Crystal	Symmetry	Theory	Calculated band gap [eV]
Sr3CaO4	Pm-3m	DFT-r2SCAN	3.8